Crystal	System	Method	Remark	Result
Ti at the Σ7 (111) twist grain boundary in fcc Cu	one solute atom per 1.16 nm²	r2SCAN	only its sign was checked against measurements	effect of solute on work of separation, per solute atom, Rice-Wang (positive = cohesion-enhancing, negative = embrittling), ground-state solute site on either fracture surface 0.05 eV; ΔW_sep (solute at its lowest-energy fracture-surface site) 0.01 J/m^2
substitutional Sb on the Si sublattice at the (211) twin boundary in C11b MoSi₂	1 solute atom per 0.85 nm²	r2SCAN	not checked against measurements	Δ(2γ_int) per solute atom in the Rice-Wang model, solute in the as-cleaved position (negative = embrittling) -1.18 eV; ΔW_sep per unit area, no solute redistribution after cleavage -0.22 J/m^2; segregation energy at the free surface without solute redistribution after cleavage, zero at a substitutional site in bulk MoSi₂ (negative = segregates) -2.23 eV
Pd at the Σ3 (110) twist grain boundary in bcc Mo	one solute atom per 0.84 nm²	RPBE	only its sign in r2SCAN was checked against measurements	Δ(2γ_int) per solute atom in the Rice-Wang model, solute in the as-cleaved position (negative = embrittling) -0.80 eV
H atom at the Cu/Ta₂N coincidence interface with Cu(111) parallel to Ta-terminated trigonal Ta₂N(0001)	one impurity atom per 0.72 nm², near-coincidence match of 13:9 surface cells, in-plane rotation 13.9°, misfit accommodated by straining Ta₂N -1.2% and -1.2%	r2SCAN	this method missed its lab check; an idealized interface, with no sites tried inside the Ta2N; the conductor would break within itself first	Rice-Wang change in cleavage work per impurity atom (negative when embrittling), impurity left on the Ta₂N side of the cleaved interface -1.13 eV; change in work of separation per unit area, solute on the Ta₂N fracture surface -0.25 J/m^2
Si segregated at the Σ7 (321)[-111] symmetric tilt grain boundary in fcc Ir	1 solute atom per 0.83 nm²	r2SCAN	only its sign was checked against measurements	effect of solute on work of separation, per solute atom, Rice-Wang (positive = cohesion-enhancing, negative = embrittling), ground-state solute site on either fracture surface -1.12 eV; ΔW_sep (solute at its lowest-energy fracture-surface site) -0.22 J/m^2
P at the Mo(110)/TiN(001) coincidence interface	one impurity atom per 0.84 nm², near-coincidence match of 12:10 surface cells, in-plane rotation 26.2°, misfit accommodated by straining TiN -1.9% and -4.1%	r2SCAN	this method missed its lab check; an idealized interface, with no sites tried inside the TiN; the fracture surfaces are metastable	Rice-Wang strengthening energy per solute atom (positive = strengthening, negative = embrittling), solute remaining on the Mo surface -0.79 eV; ΔW_sep (solute on the Mo fracture surface) -0.15 J/m^2
B substitution for Si at the (131) TB of C54 TiSi₂	Γ = 1/0.73 atoms/nm², orthorhombic axes labelled so that a < b < c	RPBE	not checked against measurements	Δ(2γ_int) per solute atom in the Rice-Wang model, solute in the as-cleaved position (negative = embrittling) 0.05 eV
interfacial Th in the Ir(111)/N-TaN(0001) coincidence interface (N-terminated TaN, WC structure type)	one impurity atom per 1.02 nm², near-coincidence match of 16:13 surface cells, in-plane rotation 13.9°, misfit accommodated by straining TaN 2.7% and 2.7%	PBEsol	the same calculation in r2SCAN missed its lab check; an idealized interface, with no sites tried inside the TaN; the fracture surfaces are metastable	Rice-Wang change in cleavage work per impurity atom (negative when embrittling), impurity left on the TaN side of the cleaved interface -0.42 eV
substitutional P on the W sublattice at the (211) twin boundary in C11b WSi₂	1 solute atom per 0.85 nm²	RPBE	not checked against measurements	effect of solute on work of separation, per solute atom, Rice-Wang (positive = cohesion-enhancing, negative = embrittling), ground-state solute site on either fracture surface -2.32 eV
interstitial B segregated to the RuAl(110)/WC-structured TaN(0001) interface with Ta termination of the TaN	one impurity atom per 1.51 nm², near-coincidence match of 6:10 surface cells, in-plane rotation 24.7°, misfit accommodated by straining TaN 1.6% and -0.5%	RPBE	the same calculation in r2SCAN missed its lab check; an idealized interface, with no sites tried inside the TaN; the conductor would break within itself first	Rice-Wang change in cleavage work per impurity atom (negative when embrittling), impurity left on the TaN side of the cleaved interface -0.16 eV
Ti substituting for Al at the Σ5 (310)[001] symmetric tilt grain boundary in L12 Al3Sc	one solute atom per 1.06 nm²	r2SCAN	not checked against measurements	effect of solute on work of separation, per solute atom, Rice-Wang (positive = cohesion-enhancing, negative = embrittling), ground-state solute site on either fracture surface 0.68 eV; ΔW_sep (solute at its lowest-energy fracture-surface site) 0.10 J/m^2; solute segregation energy to the free surface of Al₃Sc, substitutional bulk reference, most favourable site on either fracture surface (negative favours segregation) -0.61 eV
hcp-Ru STGB (10-11)[1-210] with Ti solute	1 solute atom per 0.66 nm²	PBEsol	only its sign in r2SCAN was checked against measurements	Δ(2γ_int) per solute atom in the Rice-Wang model, solute in the as-cleaved position (negative = embrittling) -0.02 eV
Cu in the Σ5 (001) twist grain boundary of FCC Rh	1 solute atom per 0.72 nm²	PBEsol	only its sign in r2SCAN was checked against measurements	effect of solute on work of separation, per solute atom, Rice-Wang (positive = cohesion-enhancing, negative = embrittling), ground-state solute site on either fracture surface -0.32 eV
Cl substituting for Al at the coincidence interface of Al₃Sc(111) with Ti-terminated TiN(111)	one impurity atom per 0.87 nm², near-coincidence match of 1:4 surface cells, in-plane rotation 0°, misfit accommodated by straining TiN -3.4% and -3.4%	r2SCAN	this method missed its lab check; an idealized interface, with no sites tried inside the TiN; the conductor would break within itself first	Rice-Wang change in cleavage work per impurity atom (negative when embrittling), impurity left on the Al₃Sc side of the cleaved interface -2.84 eV; change in work of separation per unit area, solute on the Al₃Sc fracture surface -0.52 J/m^2
Si-site Ni at the Σ11 symmetric tilt grain boundary with (113) boundary plane and [1-10] tilt axis in fluorite CoSi₂	1 solute atom per 0.94 nm²	r2SCAN	not checked against measurements; the host has moments that may be an artifact; the fracture surfaces are metastable	Δ(2γ_int) per solute atom in the Rice-Wang model, solute in the as-cleaved position (negative = embrittling) 0.81 eV; ΔW_sep per unit area, no solute redistribution after cleavage 0.14 J/m^2; segregation energy at the free surface without solute redistribution after cleavage, zero at a substitutional site in bulk CoSi₂ (negative = segregates) -0.64 eV
O at the Cu(111)/TiN(111) coincidence interface with N-terminated TiN	one impurity atom per 0.66 nm², near-coincidence match of 4:3 surface cells, in-plane rotation 30°, misfit accommodated by straining TiN -2.4% and -2.4%	RPBE	the same calculation in r2SCAN missed its lab check; an idealized interface, with no sites tried inside the TiN	Rice-Wang strengthening energy per solute atom (positive = strengthening, negative = embrittling), solute remaining on the Cu surface -1.37 eV
P at the Mo/SiO₂ coincidence phase boundary, (110) plane of Mo against the O-terminated (0001) plane of α-quartz SiO₂	one impurity atom per 1.19 nm², near-coincidence match of 17:6 surface cells, in-plane rotation 4.7°, misfit accommodated by straining SiO₂ -0.9% and -4.3%	RPBE	the same calculation in r2SCAN missed its lab check; an idealized interface, with no sites tried inside the SiO2; the partner has distorted; the conductor would break within itself first; the fracture surfaces are metastable; the bare oxygen-rich face may have a lower form	Rice-Wang strengthening energy per solute atom (positive = strengthening, negative = embrittling), solute remaining on the Mo surface -1.94 eV
Mn substituting for Al at the metastable form of the coincidence interface of RuAl(110) with O-terminated α-quartz SiO2(0001)	one impurity atom per 1.26 nm², near-coincidence match of 10:6 surface cells, in-plane rotation 0°, misfit accommodated by straining SiO₂ 1.1% and -1%	r2SCAN	this method missed its lab check; an idealized interface, with no sites tried inside the SiO2; the partner has distorted; the clean interface may be only metastable; the host has moments that may be an artifact; the interface was relaxed in a higher electronic state; the conductor would break within itself first; the fracture surfaces are metastable; the bare oxygen-rich face may have a lower form	Rice-Wang change in cleavage work per impurity atom (negative when embrittling), impurity left on the RuAl side of the cleaved interface -0.35 eV; change in work of separation per unit area, solute on the RuAl fracture surface -0.04 J/m^2
CuAl₂ (θ phase) (211) twin boundary with S on Cu sites	1 solute atom per 0.74 nm²	RPBE	not checked against measurements	effect of solute on work of separation, per solute atom, Rice-Wang (positive = cohesion-enhancing, negative = embrittling), ground-state solute site on either fracture surface -2.32 eV
Σ5 (310)[001] symmetric tilt coincidence-site-lattice boundary in CsCl-type IrAl with P occupying the Al site	1 solute atom per 0.85 nm²	PBEsol	not checked against measurements	effect of solute on work of separation, per solute atom, Rice-Wang (positive = cohesion-enhancing, negative = embrittling), ground-state solute site on either fracture surface -1.30 eV
Ru substituting for Al at the Σ3 (112)[1-10] symmetric tilt grain boundary in CsCl-type NiAl	one solute atom per 0.80 nm²	r2SCAN	not checked against measurements; a lower, rearranged form isn't counted	effect of solute on work of separation, per solute atom, Rice-Wang (positive = cohesion-enhancing, negative = embrittling), ground-state solute site on either fracture surface 0.08 eV; ΔW_sep (solute at its lowest-energy fracture-surface site) 0.02 J/m^2; solute segregation energy to the free surface of NiAl, substitutional bulk reference, most favourable site on either fracture surface (negative favours segregation) -0.47 eV
Pd at the coincidence interface of Cu(111) with N-terminated WC-type TaN(0001)	one solute atom per 0.66 nm², matched at 4:3 surface cells, rotated by 30°, TaN strained by -0.6% and -0.6%	r2SCAN	this method missed its lab check; an idealized interface, with no sites tried inside the TaN; the fracture surfaces are metastable	Rice-Wang change in cleavage work per impurity atom (negative when embrittling), impurity left on the TaN side of the cleaved interface 1.22 eV; change in work of separation per unit area, solute on the TaN fracture surface 0.29 J/m^2
Si-for-Ru substitution at the CSL interface of RuAl(110) and TiN(111) (Ti-terminated)	one impurity atom per 1.64 nm², near-coincidence match of 13:21 surface cells, in-plane rotation 11.3°, misfit accommodated by straining TiN 1.7% and -1.2%	PBEsol	the same calculation in r2SCAN missed its lab check; an idealized interface, with no sites tried inside the TiN; the conductor would break within itself first	Rice-Wang change in cleavage work per impurity atom (negative when embrittling), impurity left on the RuAl side of the cleaved interface -1.01 eV
interstitial O at the coincidence interface of C54 TiSi2(001) with Ta-terminated WC-type TaN(0001)	one solute atom per 1.38 nm², matched at 7:19 surface cells, rotated by 4.2°, TaN strained by -1.2% and -1.8%, with a the shortest axis and c the longest	PBEsol	the same calculation in r2SCAN missed its lab check; an idealized interface, with no sites tried inside the TaN; the conductor would break within itself first	Rice-Wang change in cleavage work per impurity atom (negative when embrittling), impurity left on the TiSi₂ side of the cleaved interface -0.61 eV
Ag at the coincidence boundary between Cu (111) and Ti (0001)	solute coverage 1 atom per 0.66 nm², 4:3 coincidence cell, 30° rotation, Ti strained -0.6% and -0.6%	r2SCAN	this method missed its lab check; an idealized interface, with no sites tried inside the Ti; the conductor would break within itself first	Rice-Wang strengthening energy per solute atom (positive = strengthening, negative = embrittling), solute remaining on the Cu surface -0.51 eV; ΔW_sep (solute on the Cu fracture surface) -0.12 J/m^2
interfacial C in the Ru(0001)/Ti(0001) coincidence cell	solute coverage 1 atom per 1.01 nm², 16:13 coincidence cell, 13.9° rotation, Ti strained 2.2% and 2.2%	r2SCAN	this method missed its lab check; an idealized interface, with no sites tried inside the Ti; a lower, rearranged form isn't counted; the conductor would break within itself first	Rice-Wang strengthening energy per solute atom (positive = strengthening, negative = embrittling), solute remaining on the Ti surface -0.32 eV; ΔW_sep (solute on the Ti fracture surface) -0.05 J/m^2
F at the coincidence boundary between Rh (111) and Ti (0001)	solute coverage 1 atom per 1.00 nm², 16:13 coincidence cell, 13.9° rotation, Ti strained 1.6% and 1.6%	PBEsol	the same calculation in r2SCAN missed its lab check; an idealized interface, with no sites tried inside the Ti; a lower structure may exist; the conductor would break within itself first	Rice-Wang strengthening energy per solute atom (positive = strengthening, negative = embrittling), solute remaining on the Ti surface -2.33 eV
Σ5 (310)[001] symmetric tilt coincidence-site-lattice boundary in CsCl-type RuAl with S occupying the Al site	1 solute atom per 0.84 nm²	RPBE	not checked against measurements	effect of solute on work of separation, per solute atom, Rice-Wang (positive = cohesion-enhancing, negative = embrittling), ground-state solute site on either fracture surface -1.00 eV